{"formula": "interstitial O in amorphous InGaZnO4 of low density (5.24 g/cm³)", "case": "mean over sites", "xc": "HISS", "remark": "a learned potential made the glass; not checked against measurements, and a related check on crystals missed", "trap depth Ec − Et (2-/0) [eV]": 1.45, "trap level Et − Ev (2-/0) [eV]": 1.96}